Task: estimate the r2SCAN meta-GGA result for interstitial Sn (Sn$_\text{i}$) diffusion in ferroelectric orthorhombic hafnium(IV) oxide (path: the lowest for long-range travel along one line, charge 0) (remark: a rival form or path lies close; not checked against measurements).
Answer: lowest principal component of the activation elastic dipole tensor, transition state minus the orientation average of the ground state (positive if the crystal expands) -20.0 eV, second-largest eigenvalue of the migration dipole tensor P$_{sad}$ − ⟨P$_{gs}$⟩, ground state averaged over its orientations, positive sign for dilation 1.1 eV and maximum eigenvalue of the elastic dipole difference P$_{saddle}$ − ⟨P$_{gs}$⟩, with ⟨ ⟩ the average over orientations (positive = expansive) 10.5 eV